PBE run on CeMg2Si2-type Pd2BaAs2 finished: net magnetic moment μ = 0.00 μB per atom
r2SCAN run on CrCoRb2O4 in I-4, #82 finished: net magnetic moment μ = 0.12 μB per atom